Computed values

free-standing Hf₀.₅Zr₀.₅O₂ slab (parent phase: polar orthorhombic Pca21, orientation: (100), cation layers: 6), polar axis c, Hf and Zr in alternate planes, bare | r2SCAN+rVV10 (remark: the same calculation in HSE06 missed its lab check; the k-mesh can miss a band edge) | ionization energy (IE) from the bulk VBM at the face with positive polarization charge: 7.79 eV | ionization energy from the bulk VBM at the negative polar surface: 7.98 eV
m-ZrO₂ (011) slab in vacuum (P21/c, 5 cation layers), bare | HSE06 on r2SCAN+rVV10 geometries (remark: this method missed its lab check; the k-mesh can miss a band edge) | E_vac − E_VBM(bulk) on the side with the higher vacuum level: 7.39 eV | depth of the bulk valence band maximum below the lower of the two surface vacuum levels: 6.99 eV
free-standing HfO₂ slab (parent phase: polar orthorhombic Pca21, orientation: (101), cation layers: 8), polar axis c, with 1 HF taken up on each face per 36 Å² cell | HSE06 on r2SCAN+rVV10 geometries (remark: this method missed its lab check; sensitive to the arrangement of H; the k-mesh can miss a band edge) | ionization energy (IE) from the bulk VBM at the face with positive polarization charge: 7.32 eV | ionization energy from the bulk VBM at the negative polar surface: 10.09 eV